Computed values

Y3Mg2Au4 (Amm2) | r²SCAN | V/N: 22.1 Å3/atom
CrNi2Pt3 (Cmmm) | r²SCAN | V/N: 13.5 Å3/atom
Tl2Cu2US4 (C2/m) | r²SCAN | V/N: 22.8 Å3/atom
Ag6Se2S (C2/c) | r²SCAN | V/N: 24.0 Å3/atom
CdNiF6 (R-3) | r2SCAN+U | V/N: 12.2 Å3/atom
Ca6AlCr3Si6O24 (C2/c) | r2SCAN+U | V/N: 10.7 Å3/atom
ZrNiAl4 (Cmcm) | r²SCAN | V/N: 15.8 Å3/atom
RaLuF5 (C2/c) | r²SCAN | V/N: 15.3 Å3/atom
Sc4C7 (P21/c) | r²SCAN | V/N: 11.8 Å3/atom
Y2AgGe (Amm2) | r²SCAN | V/N: 24.2 Å3/atom
CmSb5O12 (R-3m) | r²SCAN | V/N: 13.9 Å3/atom
FeCo3Ga4 (P4/mmm) | r²SCAN | V/N: 11.9 Å3/atom
MgPdPt3 (P21/m) | r²SCAN | V/N: 15.3 Å3/atom
Rb3LaPu2S6 (C2/m) | r2SCAN+rVV10 | V/N: 29.1 Å3/atom
RbAlCl4 (Pnma) | r2SCAN+rVV10 | V/N: 29.1 Å3/atom
CaCu2F8 (I422) | r²SCAN | V/N: 13.2 Å3/atom